First-principles data

Compound, Symmetry, System, Method, Remark, Result
monoclinic Rb2Cd2SSe2, "C2/m, #12", -, OFR2, doubtful, mh* (harmonic average over directions) 0.738 m₀
pyrite-type SiN2, -, "Ni-for-N substitution, 1 out of 32", r2SCAN, -, calculated largest spacing between adjacent energy levels near the Fermi level 1.262 eV; calculated E_LUMO − E_HOMO 1.183 eV
trigonal vanadium manganese gallium carbide (V3MnGa2C2), "P3m1, #156", "Ti-for-Mn substitution, 1 out of 4", PBEsol, -, density of states within about 0.4 eV of the Fermi energy 0.603 states/eV per atom; spin polarization near the Fermi level 3.23 %; largest local magnetic moment (spin contribution) 1.425 μ_B
monoclinic CsHPtF6, "C2, #5", "Sb-for-Pt substitution, 1 out of 4", r2SCAN, doubtful, ΔE_sub -3.73 eV
tetragonal Mn2Ru2Rh2SiGe, "P-4m2, #115", -, PBEsol, -, magnetic moment per atom 1.00 μ_B/atom
orthorhombic copper gallium aluminum oxide (Cu2GaAlO4), "Pmma, #51", "neutral Ga on the Cu site (site 2 of 2), periodic cell with 32 atoms", PBEsol+DMFT, -, largest long-lived d-shell local moment in the paramagnetic state 0.000 μ_B; largest instantaneous d-electron local moment 0.340 μ_B
orthorhombic Ca-Pt-Al compound CaPtAl, "Pnma, #62", "(100) facet, 10.6 Å slab", r2SCAN, -, surface energy per unit area 1.31 J m-2
potassium sodium niobium selenide (K2NaNbSe4), -, "(100)-oriented film, ≈12-Å-thick layer with the outermost Se substituted by Te, indices in the ordered crystal's lattice basis", PBEsol, -, calculated smallest valence-to-conduction band gap at the same k-point 1.341 eV